First-principles data

Compound, Symmetry, Functional, Result
CrVO4, P41, r2SCAN+U, mass per unit volume 4.62 g cm⁻³; signed distance to the hull of all other phases (positive above) 43 meV/atom
AgInO(AsO4), P-1, r2SCAN+rVV10, cell volume per atom 13.6 Å³/atom